We ran r²SCAN-D4/SMD//B3LYP-D4 on the aqueous cleavage of the Si-N bond of Si(NHSiH3)2F-NHSiH3 (a cluster model of silicon nitride) by water (helped by NH4⁺) (1 M etchant, 3 more waters treated explicitly, associative channel, distinct from the lowest-lying path found) (remark: this method missed its lab check; ωB97M-V's Si-N barriers are far below those from measured etch rates) and found that its Gibbs energy barrier at 25 °C (largest rise from the reactants or any minimum reached first) is 55.9 kJ/mol. We ran ωB97M-V/C-PCM//B3LYP-D4 on Si-Si scission by F⁻(aq) (Si model cluster: Si(SiH3)2F-SiH3) (with 3 extra explicit water molecules and 1 M etchant, via an associative route) (remark: this method missed its lab check) and found that its Gibbs energy barrier at 25 °C (largest rise from the reactants or any minimum reached first) is 65.4 kJ/mol and its log10 of the Eyring rate per bond in s⁻¹ (25 °C, 1 mol/L of etchant) is 1.3. When the H3PO4-induced splitting of the Si–N bond in a water-solvated silicon nitride cluster (Si(NH2)2F-NHSiH3) (1 further explicit water, etchant at 1 mol/L, associative path) is calculated with PBE0-D3(BJ)/SMD//B3LYP-D4 (remark: this method missed its lab check; probably overstates the barrier, as another protonated group would leave first; ωB97M-V's Si-N barriers are far below those from measured etch rates), the Gibbs energy barrier at 25 °C (largest rise from the reactants or any minimum reached first) is 32.0 kJ/mol and the log10 of the Eyring rate per bond in s⁻¹ (25 °C, 1 mol/L of etchant) is 7.2. We ran PBE0-D3(BJ)/SMD//B3LYP-D4 on Si–N bond cleavage by F⁻ in the silicon nitride cluster model Si(NH2)2F-NHSiH3 in aqueous solution (4 additional explicit water molecules, 1 M etchant, associative mechanism, second alternative to the lowest pathway found) (remark: this method missed its lab check; ωB97M-V's Si-N barriers are far below those from measured etch rates) and found that its Gibbs energy barrier at 25 °C (largest rise from the reactants or any minimum reached first) is 85.3 kJ/mol. When the aqueous cleavage of the Si-Si bond of Si(SiH3)F2-SiH3 (a cluster model of silicon) by H3PO4 (3 further explicit waters, etchant at 1 mol/L, associative path) is calculated with ωB97M-V/SMD//B3LYP-D4 (remark: this method missed its lab check), the Gibbs energy barrier at 25 °C (largest rise from the reactants or any minimum reached first) is 96.8 kJ/mol, the log10 of the Eyring rate per bond in s⁻¹ (25 °C, 1 mol/L of etchant) is -4.2 and the log10 of the second-order Eyring rate constant per bond in L mol⁻¹ s⁻¹ (25 °C, dilute limit) is -4.2. We ran ωB97M-V/SMD//B3LYP-D4 on the Si(SiH3)2(OH)-H + CH3COOOH reaction (Si-H oxidation in water, cluster model of Si) (reactants plus 3 explicit H2O, etchant conc. 1 M, multistep oxidative route) (remark: this method missed its lab check) and found that its Gibbs energy barrier at 25 °C (largest rise from the reactants or any minimum reached first) is 97.9 kJ/mol, its log10 of the Eyring rate per bond in s⁻¹ (25 °C, 1 mol/L of etchant) is -4.4 and its log10 of the second-order Eyring rate constant per bond in L mol⁻¹ s⁻¹ (25 °C, dilute limit) is -4.4. When Si–O bond cleavage in Si(OSiH3)(OH)2-OSiH3 (a cluster model of SiO2) by NH2O⁻ in aqueous solution (with 3 extra explicit water molecules and 1 M etchant, via an associative route) is calculated with ωB97M-V/SMD//B3LYP-D4 (remark: this method missed its lab check), the Gibbs energy barrier at 25 °C (largest rise from the reactants or any minimum reached first) is 58.1 kJ/mol, the log10 of the Eyring rate per bond in s⁻¹ (25 °C, 1 mol/L of etchant) is 2.6 and the log10 of the second-order Eyring rate constant per bond in L mol⁻¹ s⁻¹ (25 °C, dilute limit) is 7.7. We ran PBE0-D3(BJ)/SMD//B3LYP-D4 on the aqueous reaction Ti(OH)3-OSi(OH)3 + F⁻ (Ti–O cleavage, Ti silicate cluster model) (3 extra explicit H2O, [etchant] = 1 M, incoming ligand coordinates to the metal first) (remark: this method missed its lab check; the metal has fewer neighbors than in many solids, so may react far more easily than its film; the metal may hold too few waters; ωB97M-V's barriers on metals are below measured ones; forms with a further bridge, which can be much lower, were left out) and found that its Gibbs energy barrier at 25 °C (largest rise from the reactants or any minimum reached first) is 46.5 kJ/mol and its log10 of the Eyring rate per bond in s⁻¹ (25 °C, 1 mol/L of etchant) is 4.6. We ran DLPNO-CCSD(T)/CBS//B3LYP-D4 plus ωB97M-V/SMD solvation on HF-induced Si–H bond breaking in the silicon model cluster Si(SiH3)3–H in water (1 M etchant, +3 explicit H2O, direct reaction, no adduct formed) (remark: this method missed its lab check) and found that its Gibbs energy barrier at 25 °C (largest rise from the reactants or any minimum reached first) is 124.8 kJ/mol and its log10 of the Eyring rate per bond in s⁻¹ (25 °C, 1 mol/L of etchant) is -9.1. We ran r²SCAN-D4/SMD//B3LYP-D4 on the aqueous cleavage of the As-O bond of As(OH)2-OAs(OH)2 (a cluster model of the native oxide of a III-V compound of As) by OH⁻ (microsolvated by 3 extra waters, 1 mol/L etchant, direct reaction without forming an adduct, not the most favorable path found) (remark: this method missed its lab check) and found that its Gibbs energy barrier at 25 °C (largest rise from the reactants or any minimum reached first) is 56.2 kJ/mol. When NH3 attack on SiF3-F with Si–F cleavage in water (with 3 extra explicit water molecules and 1 M etchant, via an associative route) is calculated with LC-ωPBE-D3(BJ)/SMD//B3LYP-D4 (remark: this method missed its lab check), the Gibbs energy barrier at 25 °C (largest rise from the reactants or any minimum reached first) is 76.3 kJ/mol and the log10 of the Eyring rate per bond in s⁻¹ (25 °C, 1 mol/L of etchant) is -0.6. When the aqueous oxidation of the Si-Si bond of SiH2(OH)-Si(GeH3)3 (a cluster model of SiGe) by HO2⁻ (3 further explicit waters, etchant at 1 mol/L, multistep oxidation) is calculated with r²SCAN-D4/SMD//B3LYP-D4 (remark: this method missed its lab check), the Gibbs energy barrier at 25 °C (largest rise from the reactants or any minimum reached first) is 33.2 kJ/mol and the log10 of the Eyring rate per bond in s⁻¹ (25 °C, 1 mol/L of etchant) is 7.0. When Si-Si bond cleavage in Si(SiH3)F2-SiH3 (a cluster model of silicon) by HCl in aqueous solution (3 extra explicit H2O, [preassociated etchant] = 1 M, associative mechanism) is calculated with r²SCAN-D4/SMD//B3LYP-D4 (remark: this method missed its lab check), the Gibbs energy barrier at 25 °C (largest rise from the reactants or any minimum reached first) is 115.9 kJ/mol and the log10 of the Eyring rate per bond in s⁻¹ (25 °C, 1 mol/L of preassociated etchant) is -7.5. When the breaking of the Si-N bond by OH⁻(aq) in SiN_x modeled as the cluster Si(NH2)(OH)2-NHSiH3 (with 3 extra explicit water molecules and 1 M etchant, via an associative route) is calculated with LC-ωPBE-D3(BJ)/SMD//B3LYP-D4 (remark: this method missed its lab check; probably overstates the barrier, as another protonated group would leave first; ωB97M-V's Si-N barriers are far below those from measured etch rates), the Gibbs energy barrier at 25 °C (largest rise from the reactants or any minimum reached first) is 50.9 kJ/mol and the log10 of the Eyring rate per bond in s⁻¹ (25 °C, 1 mol/L of etchant) is 3.9. When the aqueous cleavage of the Si-N bond of Si(NH2)3-N(CH3)2 (a cluster model of SiCN) by acid hydrolysis with H3O⁺ (3 further explicit waters, etchant at 1 mol/L, an alternative to the lowest path found, associative path) is calculated with LC-ωPBE-D3(BJ)/SMD//B3LYP-D4 (remark: this method missed its lab check; ωB97M-V's Si-N barriers are far below those from measured etch rates), the Gibbs energy barrier at 25 °C (largest rise from the reactants or any minimum reached first) is 39.3 kJ/mol. When acid hydrolysis of the Si–O bond in the low-k organosilicate cluster model Si(CH3)2(OH)-OSiH3 by aqueous H3O⁺ (with 3 extra explicit water molecules and 1 M etchant, via an associative route) is calculated with ωB97M-V/C-PCM//B3LYP-D4 (remark: this method missed its lab check; probably too high, as the hydronium must stay beside the bond), the Gibbs energy barrier at 25 °C (largest rise from the reactants or any minimum reached first) is 99.6 kJ/mol and the log10 of the Eyring rate per bond in s⁻¹ (25 °C, 1 mol/L of etchant) is -4.7.